Calculated properties

According to PBE, TaNbP2 [Imm2] (+0.75% uniaxial strain along [010]) has a lattice parameter a of 3.326 Å, a b of 3.373 Å, a c-axis length of 11.40 Å, a volumetric mass density of 8.718 g cm⁻³, a nearest-neighbor distance averaged over all atoms of 2.538 Å and a minimum distance from P to its nearest neighbors of 2.535 Å.
Experimentally, unstrained VOF (rutile, P42/mnm) has a density of 4.41 g/cm³ (X-ray density, X-ray cell). According to PBEsol, VOF [P21/c, monoclinic] (+0.5% axial strain in the [001] direction) has a lattice parameter a of 5.058 Å, a b of 4.830 Å, a c-axis length of 5.012 Å, a volumetric mass density of 4.761 g cm⁻³, a nearest-neighbor distance averaged over all atoms of 2.012 Å and a minimum distance from O to its nearest neighbors of 1.988 Å.